Computed values

ZrMoN2 (P-6m2), (11-20) surface, 4.5 Å film by GGA-PBE => surface energy 1.53 J/m2
ordered Sn₀.₅Si₀.₅Se₂, isolated sheet by GGA-PBE => lattice constant a 3.671 Å, lattice constant b 6.451 Å, mean distance to the nearest neighbour 2.546 Å, height between the outermost atoms 3.085 Å, mean distance from Si to its 6 nearest neighbours 2.526 Å
α-Si₃N₄ (P31c), neutral interstitial oxygen, 28-atom cell, N-rich by GGA-PBEsol (remark: doubtful: it includes the strain energy of another functional's geometry) => formation energy 1.26 eV
ordered MoS₀.₅Se₀.₅Te (P3m1), phosphorus-for-sulfur substitution, 1 in 4 by r²SCAN => calculated gap between filled and empty levels 0.000 eV
ordered In₀.₅Ga₀.₅P₀.₅Sb₀.₅ (Pm) by GGA-PBEsol => volume 26.9 Å³/atom
ordered Sn₀.₅Ge₀.₅Se₀.₅Te₀.₅ (P2₁/m), isolated sheet, 2 layers by HSE06@PBE => calculated smallest direct gap 1.383 eV
ordered Ga₀.₂Al₀.₈, film, in (001) orientation,, about 12 Å thick ({311} on the underlying cubic axes), with Tl for the outermost Al by GGA-PBEsol => density of states within about 0.2 eV of the Fermi level 0.367 states/eV per atom
ordered Sn₀.₇₅Ge₀.₂₅O₂ (P2/m), bismuth-for-tin substitution (site 2 of 2), 1 in 6 by WC => calculated widest gap near the Fermi level 0.395 eV, calculated gap between filled and empty levels 0.000 eV
ordered Ge₀.₅Si₀.₅O₂ (P2₁) by vdW-DF-C09 (remark: doubtful: it includes the strain energy of another functional's geometry) => formation energy -2.13 eV/atom
hcp Tl, tin on a lattice site, 1 in 36 by GGA-PBEsol => density of states within about 0.4 eV of the Fermi level 0.417 states/eV per atom
TiWAl₆ (C2/m), neutral interstitial hydrogen, 24-atom cell, from the pure elements by PET-OMat-S (machine-learned potential) => formation energy 0.51 eV
ordered Sn₀.₅Ge₀.₂₅Si₀.₂₅O₂ (C2) by r²SCAN (remark: doubtful) => hole mass (harmonic mean over directions) 4.345 m_e